revTPSS gives L12 TiAl3 in Pm-3m (-3% uniaxial strain along [110]) a calculated band gap of 0.00 eV. As measured, unstrained TiAl3 (phase not stated) has a band gap of 0 eV (metallic, no gap).
HSE06+D3 predicts that Ga6TeSe2S3 in P3m1 (+1.5% uniaxial strain along [1-100], other dimensions held) has a calculated band gap of 0.78 eV.
MS2 gives AuPbSb in F-43m (on the lattice of AuSnSb) a calculated band gap of 0.00 eV.
rev-vdW-DF2 predicts that Hf2PdPtGe2 in Pmc21 (on the lattice of Nb2PdPtGe2) has a calculated band gap of 0.00 eV.
PBEsol+DMFT gives Ni7Cd in Fm-3m a calculated band gap of 0.00 eV.
DFT-HSE06 gives KAg3CdC6N6 in P312 (+1% biaxial strain in the (0001) plane) a calculated band gap of 3.54 eV.
DFT-PBEsol gives ScHf5N4 in C2/m a calculated band gap of 0.00 eV.
DFT-HSE06 gives HgZn4SeTe4 in Cm (at 3 GPa) a calculated band gap of 1.53 eV.
DFT-HSE06 gives Ti2NbSb in Ama2 (-0.75% biaxial strain in the (001) plane) a calculated band gap of 0.00 eV.
HSE12s predicts that BaAuGa2 in Cmcm has a calculated band gap of 0.00 eV.
DFT-HSE06 predicts that Hf4Zn2In5 in P2/m has a calculated band gap of 0.00 eV.
DFT-PBEsol gives Ru3Ge in P63/mmc (on the lattice of Fe3Ge) a calculated band gap of 0.00 eV.
evGW0@r²SCAN predicts that KCdPS4 in I-4 has a calculated band gap of 4.76 eV.
DFT (LDA) gives CoI3 in C2/m (-0.8% uniaxial strain along [010]) a calculated band gap of 0.48 eV.
DFT-HSE06 gives ordered Hg0.25Cd0.75S0.75Te0.25 in P3m1 a calculated band gap of 0.27 eV.
r²SCAN+rVV10 gives PtOF3 in C2/m (on the lattice of NiOF3) a calculated band gap of 0.00 eV.
GW (G0W0 from r²SCAN) predicts that Rb2PdH6 in Fm-3m has a calculated band gap of 6.17 eV.
HISS gives Ga3BN2P2 in Pm a calculated band gap of 0.00 eV.
DFT-HSE06 gives BiMn2F9 in P-3m1 a calculated band gap of 0.00 eV.
HISS gives V3Al in P63/mmc a calculated band gap of 0.00 eV. When V3Al (phase not stated) is measured, the band gap is 0 eV (a metal, no gap).
SOGGA gives V2Ru3Ir3 in R-3m (+1.8% shear strain between [0001] and [11-20]) a calculated band gap of 0.00 eV.
DFT (LDA) predicts that LuYIn6 in P4/mmm has a calculated band gap of 0.00 eV.
DFT-HSE06 gives PbIn2SnO6 in R-3 a calculated band gap of 3.12 eV.
PBEsol+SOC gives Mn3Sn in P63/mmc a calculated band gap of 0.00 eV.
DFT-r2SCAN predicts that Co2PtPd in P4/mmm (+1% uniaxial strain along [001], other dimensions held) has a calculated band gap of 0.00 eV.
DFT-HSE06 gives Ge2Te3 in P-31m (+0.5% uniaxial strain along [0001]) a calculated band gap of 0.00 eV.
r²SCAN+D3(BJ) predicts that C8H10 in P21/c (at 4 GPa) has a calculated band gap of 4.11 eV.
DFT-PBEsol gives PtPdGe2 in Pmn21 a calculated band gap of 0.00 eV.
LDA+SOC predicts that TiCoPtCu in Pmmm (at 6 GPa) has a calculated band gap of 0.00 eV.
DFT-HSE06 gives Zn6S2Te3Se in P1 (at 1 GPa) a calculated band gap of 2.23 eV.
HISS gives Pt3Cu2 in R-3m (at 10 GPa) a calculated band gap of 0.00 eV.
DFT-r2SCAN gives Co5Ga6 in Immm (-2% uniaxial strain along [100]) a calculated band gap of 0.00 eV.